Computed values

Compound & System & Functional & Remark & Result \\
\hline
clean tungsten (110) surface & Mo(CO)6 adsorbed on a full inhibitor layer of acetic acid (bound by AcOH → C2H3O2* + ½ H2; 7.4 per nm²), 1.48 nm² supercell, gas pressure 10 Pa & transition-state theory on optB88-vdW//r2SCAN+rVV10 & not checked against measurements; with estimated vibrations & log10(equilibrium coverage) of the molecularly adsorbed species at 250 °C, as a fraction of sites and with reactions neglected -8.8 \\
amorphous Al$_{2}$O$_{3}$ with 7.2 OH per 100 Å² of surface & isopropoxodimethylaluminium adsorbed on a full inhibitor layer of (dimethylamino)trimethylsilane (bound by SiMe3(NMe2) + H* → SiC3H9* + C2H7N; 2.7 per nm²), less one molecule per cell,, 1.11 nm² supercell, gas pressure 10 Pa & transition-state theory on ωB97M-V//r2SCAN+rVV10 & not checked against measurements; one patch of a glass that a learned potential made; the slab has a lower form; with estimated vibrations & log10(equilibrium coverage) of the molecularly adsorbed species at 250 °C, as a fraction of sites and with reactions neglected 0.0 \\
amorphous SiO$_{2}$ with 4.1 OH per 100 Å² of surface & NH3 adsorbed on a full inhibitor layer of acetic acid (bound by AcOH + OH* → C2H3O2* + H2O; 3.4 per nm²), 1.45 nm² supercell, gas pressure 10 Pa & transition-state theory on HSE06-D3(BJ)//r2SCAN+rVV10 & r2SCAN+rVV10 missed its lab check on layers' densities and losses; one patch of a glass that a learned potential made; the slab has a lower form & log10(equilibrium coverage) of the molecularly adsorbed species at 250 °C, as a fraction of sites and with reactions neglected -7.1 \\
NH$_{2}$/NH-terminated amorphous Si$_{3}$N$_{4}$ (4.3 NH$_{2}$/nm², 4.3 NH/nm²) & MoCl5 adsorbed on a full inhibitor layer of methanesulfonic acid (bound by MeSO3H + NH2* → CH3SO3* + NH3; 3.4 per nm²), less one molecule per cell,, 1.16 nm² supercell, gas pressure 10 Pa & transition-state theory on rev-vdW-DF2//r2SCAN+rVV10 & not checked against measurements; one patch of a glass that a learned potential made; the slab has a lower form; with estimated vibrations & log10(equilibrium coverage) of the molecularly adsorbed species at 400 °C, as a fraction of sites and with reactions neglected -8.0 \\
amorphous HfO$_{2}$ with 6.7 OH per 100 Å² of surface & (cyclopentadienyl)tris(dimethylamido)hafnium adsorbed on a full inhibitor layer of CF3COOH (bound by CF3COOH + OH* → C2O2F3* + H2O; 4.2 per nm²), 1.19 nm² supercell, gas pressure 10 Pa & transition-state theory on HSE06-D3(BJ)//r2SCAN+rVV10 & not checked against measurements; one patch of a glass that a learned potential made; with estimated vibrations & log10(equilibrium coverage) of the molecularly adsorbed species at 250 °C, as a fraction of sites and with reactions neglected -10.3 \\
bare Ru(0001) & (benzene)(1,3-cyclohexadiene)ruthenium adsorbed on a full inhibitor layer of bis(dimethylamino)dimethylsilane (bound by SiMe2(NMe2)2 → SiC6H17N2* + ½ H2; 1.9 per nm²), 1.57 nm² cell, gas at 10 Pa & transition-state theory on r2SCAN+rVV10 & not checked against measurements; with estimated vibrations & log10(equilibrium coverage) of the molecularly adsorbed species at 250 °C, as a fraction of sites and with reactions neglected -7.3 \\
clean TiN(100) surface & bis(tert-butylimido)bis(dimethylamido)molybdenum adsorbed on a full inhibitor layer of acetic acid (bound by AcOH → C2H3O2* + ½ H2; 5.6 per nm²), 1.78 nm² supercell, gas pressure 10 Pa & transition-state theory on r2SCAN+rVV10 & not checked against measurements; its electronic state is in doubt; with estimated vibrations & log10(equilibrium coverage) of the molecularly adsorbed species at 250 °C, as a fraction of sites and with reactions neglected -10.8 \\